At the r2SCAN+rVV10 level, Ag2MnSbSe4 (Pmn21) shows a saturation magnetization of 0.22 T and a DOS spin polarization at EF of 11 %.